First-principles data

| formula | symmetry | system | theory | average nearest-neighbor outward relaxation at the defect site [Å] | maximum host-atom displacement [Å] |
|---|---|---|---|---|---|
| NbRu2Al | P4/mmm | neutral Al vacancy, 32-atom cell | DFT-LDA | 0.013 | 0.073 |
| tetragonal TiNbCN | P4/mmm, no. 123 | neutral nitrogen on the carbon site, cell size N_atoms = 32 | r²SCAN | 0.050 | 0.057 |
| monoclinic W2Mo2SSe7 | Pm, no. 6 | neutral molybdenum vacancy defect (next to 6 Se), cell size N_atoms = 24 | r2SCAN+D3(BJ) | 0.001 | 0.465 |
| cubic CoNi3Al4 | Im-3m, no. 229 | neutral aluminum vacancy defect, cell size N_atoms = 32 | GGA-PBEsol | -0.010 | 0.036 |
| CdSb2TiS6 | R3 | neutral Sb vacancy (site 1 of 2), 30-atom cell | GGA-PBEsol | -0.043 | 0.725 |
| orthorhombic Pb3ZrTi2O9 | Pmm2, no. 25 | neutral oxygen vacancy defect (site 5 of 6), cell size N_atoms = 30 | r²SCAN | 0.005 | 0.125 |
| beta-Si3N4 | - | neutral silicon vacancy defect, cell size N_atoms = 28 | GGA-PBE | 0.131 | 0.196 |
| orthorhombic Mg5ZnO6 | Amm2, no. 38 | neutral magnesium vacancy defect (site 2 of 5), cell size N_atoms = 48 | GGA-PBEsol | 0.165 | 0.228 |
| Ga5AlAs4Sb2 | P1 | neutral Ga vacancy (site 4 of 5), 24-atom cell | r²SCAN | -0.080 | 0.111 |
| In4AlP5 | Cm | neutral P vacancy (site 3 of 5), 30-atom cell | r²SCAN | -0.273 | 0.417 |
| C49 ZrSi2 | - | neutral zirconium vacancy defect, cell size N_atoms = 54 | r²SCAN | -0.122 | 0.189 |
| orthorhombic Pd5Al3 | Pbam, no. 55 | neutral palladium vacancy defect (next to 5 Al and 7 Pd), cell size N_atoms = 32 | GGA-PBEsol | -0.043 | 0.144 |